1. Co3Cu3In2Bi2 (space group Pmm2): DFT-PBEsol formation energy 0.25 eV per atom